First-principles data

We ran SCAN+rVV10 on PbMn2F6 (space group P-31m) (no spin) and found that its energy difference ΔE with respect to the ferromagnetically initialised state is 2998 meV per Mn atom.